Computed values

## Ru3Al2Sn in P-3m1
PBEsol results
density of states N(E) averaged over approximately E_F ± 0.2 eV: 0.644 states/eV per atom
G_H: 106.3 GPa
E_VRH: 273.8 GPa
C11: 361.9 GPa
C12: 147.8 GPa
C13: 137.3 GPa

## Ti₂Ru₃Ni in R-3m
optB88-vdW results
density of states N(E) averaged over approximately E_F ± 0.2 eV: 1.225 states/eV per atom

## Ti₂PtPdCu₂Al₂ in P-4m2
WC results
density of states N(E) averaged over approximately E_F ± 0.2 eV: 0.477 states/eV per atom

## GaAlAs₂ in R-3m
PBEsol results
density of states N(E) averaged over approximately E_F ± 0.2 eV: 0.493 states/eV per atom
average v_F: 7.441 10⁵ m/s
ħω_p (directional average): 7.000 eV
Drude ħω_p (ab-plane component): 6.755 eV
unscreened plasma frequency along c: 7.465 eV
direction-averaged resistivity scaling figure of merit (ρ_0λ): 9.087 10⁻¹⁶ Ω m²

## Ti₂PdPtZn₂In₂ in P-4m2
AM05 results
density of states N(E) averaged over approximately E_F ± 0.2 eV: 0.527 states/eV per atom

## Au3GeS4 in I-42m
HSE06 results
density of states N(E) averaged over approximately E_F ± 0.2 eV: 0.549 states/eV per atom
G_H: 17.07 GPa
E_VRH: 47.65 GPa
C11: 86.15 GPa
C12: 76.33 GPa
C13: 67.50 GPa

## Nb₄V₃Mo₂ in P-3m1
TM results
density of states N(E) averaged over approximately E_F ± 0.2 eV: 1.154 states/eV per atom

## Ti₄Mo in C2/m
r²SCAN results
density of states N(E) averaged over approximately E_F ± 0.2 eV: 1.302 states/eV per atom
ħω_p (directional average): 3.712 eV
direction-averaged resistivity scaling figure of merit (ρ_0λ): 9.906 10⁻¹⁶ Ω m²

## scandium monogermanide in Cmcm, [001], [100] shear strain component = +3%
r²SCAN+SOC results
density of states N(E) averaged over approximately E_F ± 0.2 eV: 0.472 states/eV per atom
average v_F: 4.732 10⁵ m/s
E_strain: 5.562 meV/atom
shear stress: 3.127 GPa

## Nb₂TiSiC₄ in P3m1, +2.4% [11-20] uniaxial strain, lateral dimensions fixed
r²SCAN+SOC results
density of states N(E) averaged over approximately E_F ± 0.2 eV: 0.425 states/eV per atom
E_strain: 6.631 meV/atom
applied uniaxial stress (σ > 0 for tension): 6.554 GPa

## Hf₃TiIr₄ in Imm2, (100)-plane biaxial strain: -1.5%, cell clamped out of plane
PBEsol results
density of states N(E) averaged over approximately E_F ± 0.2 eV: 0.695 states/eV per atom
E_strain: 12.60 meV/atom
average in-plane stress (tensile positive): -8.352 GPa

## NaTiSe₂ in I-4m2
LDA+SOC results
density of states N(E) averaged over approximately E_F ± 0.2 eV: 0.751 states/eV per atom
maximum site-projected spin moment: 0.605 μB
maximum absolute local orbital moment: 0.010 μB

## TaMo₃CN in Cm
OFR2 results
density of states N(E) averaged over approximately E_F ± 0.2 eV: 0.549 states/eV per atom

## In₂SeS in R3m, fixed Y₂SeS cell
optB88-vdW results
density of states N(E) averaged over approximately E_F ± 0.2 eV: 0.207 states/eV per atom
average v_F: 5.191 10⁵ m/s

## LuAl2Si2 in P-3m1, +1.6% biaxial strain in the (0001) plane
LDA results
density of states N(E) averaged over approximately E_F ± 0.2 eV: 0.287 states/eV per atom

## Ga₃NPSb in P3m1, at a pressure of 2 GPa
HSE06 results
density of states N(E) averaged over approximately E_F ± 0.2 eV: 0.078 states/eV per atom

## IrNiSn₄ in P4/mmm
LDA results
density of states N(E) averaged over approximately E_F ± 0.2 eV: 0.357 states/eV per atom

## Mn₃N in P6₃22
HSE06 results
remark: not the ground state
density of states N(E) averaged over approximately E_F ± 0.2 eV: 0.311 states/eV per atom
spin polarization near E_F: -85.54 %
maximum site-projected spin moment: 3.888 μB

## IrPt₂Ag in Pmmm
optB88-vdW results
density of states N(E) averaged over approximately E_F ± 0.2 eV: 1.292 states/eV per atom
average v_F: 2.571 10⁵ m/s

## Ti2C in P-3m1
r²SCAN+SOC results
density of states N(E) averaged over approximately E_F ± 0.2 eV: 0.702 states/eV per atom

## BaCa4Cd in P4/mmm, +3% biaxial strain in the (001) plane
LDA results
density of states N(E) averaged over approximately E_F ± 0.2 eV: 1.099 states/eV per atom
average in-plane stress (tensile positive): 0.816 GPa

## MgScV2N in P4/mmm
MS-PBEl results
density of states N(E) averaged over approximately E_F ± 0.2 eV: 0.798 states/eV per atom

## Nb₅Hf in C2/m, uniaxially strained by -0.5% along [100]
r²SCAN results
density of states N(E) averaged over approximately E_F ± 0.2 eV: 1.421 states/eV per atom

## CaLaPdAu in Amm2, fixed CaLaPdCu cell
PBEsol results
density of states N(E) averaged over approximately E_F ± 0.2 eV: 0.632 states/eV per atom
average v_F: 4.396 10⁵ m/s
ħω_p (directional average): 4.058 eV
direction-averaged resistivity scaling figure of merit (ρ_0λ): 15.30 10⁻¹⁶ Ω m²